First-principles data

compound; symmetry; case; method; remark; result
Ta3VRh4; I4/mmm; -; DFT-r2SCAN; -; density of states N(E) averaged over approximately EF ± 0.2 eV 0.844 states/eV per atom
SrCaIr4Ge4; Cmmm; +1.5% biaxial strain in the (001) plane; DFT-HSE06; -; "density of states N(E) averaged over approximately EF ± 0.2 eV 0.212 states/eV per atom; E_strain 6.460 meV per atom; average of the two in-plane principal stresses (tension taken as positive) 3.640 GPa"
NbRuSi; P-6m2; +3% biaxial strain in the (10-10) plane, other dimensions held; rev-vdW-DF2; -; "density of states N(E) averaged over approximately EF ± 0.2 eV 0.585 states/eV per atom; mean magnitude of the group velocity on the Fermi surface 4.881 10⁵ m/s; E_strain 38.66 meV per atom; average of the two in-plane principal stresses (tension taken as positive) 12.59 GPa"
HfZrMo2Si2; Cm; on the lattice of HfZrTa2Si2; DFT-PBEsol; -; "density of states N(E) averaged over approximately EF ± 0.2 eV 0.636 states/eV per atom; intraband plasma frequency ωp (isotropic average) 2.248 eV; ρ0λ averaged over transport directions 28.69 10⁻¹⁶ Ω m²"
Mo2BSi; P6_3/mmc; on the lattice of Mo2BGe; rev-vdW-DF2; -; density of states N(E) averaged over approximately EF ± 0.2 eV 0.539 states/eV per atom
Sc2TeS; P63/mmc; -; LAK; -; density of states N(E) averaged over approximately EF ± 0.2 eV 0.367 states/eV per atom
FeZnSn2O6; R3; -; DFT-r2SCAN; doubtful: the cell's symmetry or starting geometry may have kept it from a lower structure; "density of states N(E) averaged over approximately EF ± 0.2 eV 0.491 states/eV per atom; spin polarization near the Fermi level -95.94 %"
Nb2Pt; I4/mcm; at 6 GPa; WC; -; density of states N(E) averaged over approximately EF ± 0.2 eV 0.955 states/eV per atom
Ti5Ru; Cmmm; -; DFT (LDA); -; density of states N(E) averaged over approximately EF ± 0.2 eV 1.299 states/eV per atom
LaRu2Ga3; P6/mmm; -; MS2; -; density of states N(E) averaged over approximately EF ± 0.2 eV 0.799 states/eV per atom
Sc3RuAg2; P4/mmm; on the lattice of Sc3RuPt2; DFT-HSE06; -; density of states N(E) averaged over approximately EF ± 0.2 eV 0.483 states/eV per atom
Hf2CrMn3; R-3m; -0.75% uniaxial strain along [1-100]; r2SCAN+rVV10; doubtful; "density of states N(E) averaged over approximately EF ± 0.2 eV 0.609 states/eV per atom; spin polarization near the Fermi level 3.30 %; highest spin moment of any atom 2.714 μ_B"
Y2RuNiZn; Imm2; -1% biaxial strain in the (001) plane; DFT-HSE06; -; "density of states N(E) averaged over approximately EF ± 0.2 eV 0.451 states/eV per atom; E_strain 2.137 meV per atom; average of the two in-plane principal stresses (tension taken as positive) -1.760 GPa"
ZrV2S5Se; Cm; -; r2SCAN+rVV10; -; "density of states N(E) averaged over approximately EF ± 0.2 eV 0.363 states/eV per atom; spin polarization near the Fermi level 80.38 %; highest spin moment of any atom 1.163 μ_B"
titanium mononitride; -; +1% biaxial strain in the (111) plane; LAK; -; "density of states N(E) averaged over approximately EF ± 0.2 eV 0.436 states/eV per atom; mean magnitude of the group velocity on the Fermi surface 6.897 10⁵ m/s; E_strain 3.901 meV per atom; average of the two in-plane principal stresses (tension taken as positive) 5.778 GPa"
SrAuP; P-6m2; -; DFT-PBEsol; -; "density of states N(E) averaged over approximately EF ± 0.2 eV 0.291 states/eV per atom; mean magnitude of the group velocity on the Fermi surface 4.065 10⁵ m/s; arithmetic mean of the Voigt and Reuss shear moduli 39.10 GPa; isotropic Young's modulus in the Voigt–Reuss–Hill (VRH) scheme 99.72 GPa; elastic modulus C11 158.3 GPa; elastic modulus C12 71.67 GPa"
NbPt4; I4/m; -; DFT-HSE06; -; "density of states N(E) averaged over approximately EF ± 0.2 eV 0.714 states/eV per atom; arithmetic mean of the Voigt and Reuss shear moduli 91.74 GPa; isotropic Young's modulus in the Voigt–Reuss–Hill (VRH) scheme 247.5 GPa; elastic modulus C11 380.7 GPa; elastic modulus C12 205.7 GPa; elastic modulus C13 226.6 GPa"
Hf3TaN4; Pmm2; +2.25% uniaxial strain along [100], other dimensions held; rev-vdW-DF2; -; density of states N(E) averaged over approximately EF ± 0.2 eV 0.315 states/eV per atom
ZrVSn; P4/nmm; -; optB86b-vdW; -; density of states N(E) averaged over approximately EF ± 0.2 eV 0.550 states/eV per atom
Pt4Pd3Si; I4/mmm; +3.38% shear strain between [110] and [001]; DFT-r2SCAN; -; "density of states N(E) averaged over approximately EF ± 0.2 eV 0.945 states/eV per atom; E_strain 4.093 meV per atom; shear stress σs 2.680 GPa"
InGa3AsSb3; R3m; -4.5% biaxial strain in the (0001) plane; DFT-HSE06; -; "density of states N(E) averaged over approximately EF ± 0.2 eV 0.032 states/eV per atom; E_strain 46.89 meV per atom; average of the two in-plane principal stresses (tension taken as positive) -6.185 GPa"
diiron carbide; I4/mcm; -; DFT-PBEsol; -; "density of states N(E) averaged over approximately EF ± 0.2 eV 0.906 states/eV per atom; spin polarization near the Fermi level -28.83 %; highest spin moment of any atom 1.633 μ_B"
L12 Pt3In; -; -; DFT-HSE06; -; "density of states N(E) averaged over approximately EF ± 0.2 eV 0.573 states/eV per atom; mean magnitude of the group velocity on the Fermi surface 5.003 10⁵ m/s"
WPdPt; Cmcm; -; revTPSS; -; density of states N(E) averaged over approximately EF ± 0.2 eV 0.632 states/eV per atom
δ-Sb2Te; -; +1.6% uniaxial strain along [1-100], other dimensions held; rVV10; -; "density of states N(E) averaged over approximately EF ± 0.2 eV 0.060 states/eV per atom; E_strain 1.984 meV per atom; stress along the uniaxial loading direction (positive for tension) 1.160 GPa"
Cu5Si; P-62m; -; DFT-r2SCAN; -; "density of states N(E) averaged over approximately EF ± 0.2 eV 0.301 states/eV per atom; intraband plasma frequency ωp (isotropic average) 7.256 eV; free-carrier plasma energy in the ab plane 6.757 eV; c-axis unscreened plasma energy 8.162 eV; ρ0λ averaged over transport directions 8.344 10⁻¹⁶ Ω m²; basal-plane ρλ 8.953 10⁻¹⁶ Ω m²"
CsKIn2Pb2; P4mm; -; WC; doubtful; density of states N(E) averaged over approximately EF ± 0.2 eV 0.167 states/eV per atom
TiRh4; I4/m; -; DFT-HSE06; -; density of states N(E) averaged over approximately EF ± 0.2 eV 0.444 states/eV per atom
ZrSiCSn; P3m1; -; HISS; -; "density of states N(E) averaged over approximately EF ± 0.2 eV 0.346 states/eV per atom; mean magnitude of the group velocity on the Fermi surface 3.937 10⁵ m/s"
RuTiAl; I4mm; +6.75% shear strain between [110] and [001]; vdW-DF2; -; "density of states N(E) averaged over approximately EF ± 0.2 eV 1.312 states/eV per atom; mean magnitude of the group velocity on the Fermi surface 1.708 10⁵ m/s; highest spin moment of any atom 0.000 μ_B"
Au6In; P4/mmm; on the lattice of Au6Ag; LDA (VWN); -; density of states N(E) averaged over approximately EF ± 0.2 eV 0.320 states/eV per atom
IrPt; R-3m; -; TM; -; "density of states N(E) averaged over approximately EF ± 0.2 eV 1.306 states/eV per atom; mean magnitude of the group velocity on the Fermi surface 4.895 10⁵ m/s"